Simulation summary

1. Nb-Ru-Au compound Nb2Ru2Au (P4/mbm), Pt atom occupying an Au lattice site (Pt_Au), 1 in 6: DFT (PBEsol) energy of substitution -0.49 eV
2. ZrTi5C6 (P-3m1): HSE06 hybrid DFT electronic density of states near the Fermi level (within about 0.4 eV) 0.107 states/eV per atom